Computed values

Mn7Fe(PO4)12 (P1, No. 1); r2SCAN+U; formation energy per atom: -2.04 eV per atom
H3SI (R3m); r2SCAN+rVV10; formation energy per atom: -0.14 eV per atom
La2Au3 (R-3m); r²SCAN; formation energy per atom: -0.84 eV per atom
bismuth gold selenide BiAuSe2 (R-3m, No. 166); r2SCAN+rVV10; formation energy per atom: -0.14 eV per atom
MgRuIn2 (Cmcm); r²SCAN; formation energy per atom: -0.12 eV per atom
Fe-Rh-Pt compound Fe3RhPt6 (P21/m, No. 11); r²SCAN; formation energy per atom: -0.23 eV per atom
Rb2CdGeBr6 (R-3, No. 148); r2SCAN+rVV10; formation energy per atom: -1.29 eV per atom
yttrium indium selenide YInSe3 (P3m1, No. 156); r2SCAN+rVV10; formation energy per atom: -1.40 eV per atom